A substitutional Au impurity paired with a substitutional Sn impurity in c-Si (charge +1, spin 1, about C3v symmetry, nucleus: Si with 3 Si at 2.34 to 2.36 Å and 1 Au at 2.42 Å, 2.42 Å from the atom with the most spin, mean of 3 alike) was studied in PBEsol on HSE06 geometries (remark: the ground state is unsure; the isotropic part lacks core polarization), where its isotropic ²⁹Si hyperfine coupling a equals -25.2 MHz and its axial ²⁹Si hyperfine coupling b (A∥ = a + 2b) equals -11.2 MHz.

Within hybrid DFT (HSE06), a S-on-C substitution paired with a vanadium-on-Si substitution in 4H-SiC (4H polytype, charge 0, spin 3/2, on the quasi-cubic site of C and the quasi-cubic site of Si, about Cs symmetry, nucleus: Si with 4 C at 1.83 to 1.93 Å, 2.68 Å from the atom with the most spin) (remark: the isotropic part lacks core polarization) is found to have an isotropic ²⁹Si hyperfine coupling a of -7.85 MHz and an axial ²⁹Si hyperfine coupling b (A∥ = a + 2b) of -0.62 MHz.